{"compound": "Al-terminated CsCl-type NiAl(100) with 6.9 N atoms per nm², deposited at random and annealed", "system": "average of 2 samples, 131 Å² surface supercell", "method": "r2SCAN", "mean Al-N bond length between added atoms and substrate [Å]": 1.98, "mean Ni-N bond length between added atoms and substrate [Å]": 2.10}